formula; symmetry; case; functional; remark; result
Li2HfO3; C2/m; Nb substituting for Hf, 25% Nb; WC; doubtful: the moment doesn't fit the electron count, so bands are partly filled on this k-mesh; "net μ_spin per cell 0.889 μB; maximum local spin moment 0.353 μB"
ordered Mg0.8Zn0.2O; R-3m; neutral O vacancy (site 2 of 3), 40-atom supercell, elemental reference states; DFT (PBE); -; E_f 6.65 eV
ordered In0.5Ga1.5O3; R3; Zn-on-Ga substitution (site 2 of 3), doped with 16.7% zinc; DFT (PBEsol); -; "lattice parameter a 5.148 Å; c 13.73 Å; mean distance between the dopant and its 6 nearest neighbours 2.071 Å; lattice volume change on a per-atom basis 0.721 %"
NbW3Te8; Pm; neutral Te vacancy (site 3 of 8), 24-atom cell, from the pure elements; MACE-MPA-0 (machine-learned potential); doubtful: it includes the strain energy of another functional's geometry; E_f 2.17 eV